First-principles data

Calculations on Br at a vacancy trap on the Rh sublattice of AlRh (Pm-3m) (bromine with 8 Al and 6 Rh in its coordination shell) with r²SCAN yield a Br LVM energy (lowest of 3 modes, fixed host) of 14 meV, an intermediate ħω of the three localized Br modes in a rigid host lattice of 14 meV and a highest of the three localised-mode energies of bromine (frozen host) of 14 meV.